Formula, Space group, Case, Functional, Remark, Result
tetragonal BaSrCu4B4O12, "I422, tetragonal", -, DFT-PBEsol, not the ground state, net magnetization 0.00 μB/atom
rhombohedral WSTe, "R3m, rhombohedral", -, PBE+D3(BJ), -, V/N 20.3 Å^3/atom
cubic boron nitride (BN), "F-43m, cubic", "(110)-oriented surface, slab thickness = 7.6 Å", LAK, -, valence band maximum below the vacuum level 6.86 eV
orthorhombic silver copper sulfide (AgCuS), "Cmcm, orthorhombic", "(100)-oriented surface, slab thickness = 3.9 Å", DFT-PBE, -, valence band maximum below the vacuum level 5.39 eV
PbGe3, P3m1, "(11-20) surface, 4.2 Å film", DFT-PBEsol, -, mean nearest-neighbor separation 2.536 Å; distance between the top and bottom atomic planes of the slab 3.085 Å; shortest interatomic distance d_min 2.420 Å
hexagonal La2O3, P-3m1, "N substituting for O (6-fold site), under +1% of biaxial strain in the (0001) plane, 1 in 18", DFT-PBE, -, substitution energy 5.26 eV
tetragonal cupric oxide (CuO), "P42/mmc, tetragonal", "V_O[0] defect, supercell of 32 atoms", DFT-PBE, -, DOS near EF (about ±0.4 eV) 0.566 states/eV per atom
tetragonal Na2CaOF2, "P4/mmm, tetragonal", "V_Ca[0] defect, 24-atom simulation cell, with respect to the elemental phases", DFT-PBEsol, doubtful: it includes the strain energy of another functional's geometry, formation energy 8.99 eV
NbMoSe2Te2, P-6m2, "V substituting for Nb, 25% V", PBE+D3(BJ), doubtful, DOS near EF (about ±0.4 eV) 0.459 states/eV per atom; spin polarization around the Fermi energy -13.01 %
Al2SeS, P63mc, -, r²SCAN+rVV10, -, hole eff. mass (directional harmonic avg.) 0.529 m_e
cubic Ag-Pd-Al compound AgPdAl2, "Fm-3m, cubic", "(110)-oriented surface, slab thickness = 4.4 Å", DFT-PBE, -, work function φ 4.56 eV
monoclinic Ag-Al compound Ag2Al3, "C2/m, monoclinic", "(001)-oriented surface, slab thickness = 10.0 Å", DFT-PBE, -, DOS near EF (about ±0.2 eV) 0.405 states/eV per atom